DFT results

Formula, Theory, Remark, Result
Nb0.69Hf0.23Ta0.08O2.385 glass, r2SCAN with HSE06's shift, a learned potential made the glass, computed Tauc band gap 4.18 eV; optical constant n at 633 nm 2.115
amorphous Si22Ge15Se39Te24, r2SCAN+rVV10, a learned potential made the glass, dens. 4.015 g/cm³; Young's modulus 15.8 GPa; average coordination number Z 2.72; mean bond length 2.430 Å; per-atom formation energy -0.187 eV atom⁻¹
amorphous La74Al20Zr6 oxide, r2SCAN+rVV10, a learned potential made the glass, dens. 5.825 g/cm³; Young's modulus 84.7 GPa; mean coordination of the cations 6.18; mean bond length 2.368 Å; per-atom formation energy -3.62 eV atom⁻¹
Sn0.36In0.35Zn0.29O1.54 glass, r2SCAN+rVV10, a learned potential made the glass, dens. 6.571 g/cm³; Young's modulus 112 GPa; mean coordination of the cations 5.47; mean bond length 2.097 Å; per-atom formation energy -1.72 eV atom⁻¹
Al0.34Sn0.32In0.2Ga0.14O1.66 glass, r2SCAN with HSE06's shift, a learned potential made the glass, optical constant n at 633 nm 1.914
Ge0.05Te0.64Se0.31 glass, r2SCAN with HSE06's shift, a learned potential made the glass, optical constant n at 1550 nm 4.265
Ga0.18Ge0.09Te0.66S0.07 glass, r2SCAN+rVV10, a learned potential made the glass, dens. 5.227 g/cm³; Young's modulus 22.8 GPa; average coordination number Z 2.77; mean bond length 2.639 Å; per-atom formation energy -0.134 eV atom⁻¹
Sb0.48Te0.29Se0.23 glass, r2SCAN with HSE06's shift, "a learned potential made the glass; this method failed a lab check: Tauc gap, between like materials", computed Tauc band gap 0.765 eV